First-principles data

Q: What does r2SCAN give for BaSi₂As₂ (space group #105)?
A: The volume is 25 Å3/atom.

Task: estimate the r2SCAN result for scandium monosilicide (ScSi) (space group #51).
Answer: volume 19 Å3/atom